{"compound": "L12 CrPt₃", "system": "dilute Cu dopant", "method": "r²SCAN", "remark": "it replaces Cr", "solution enthalpy at the solid solubility limit [eV]": 0.05, "volume change of the host lattice [Å³ per solute atom]": -1.9}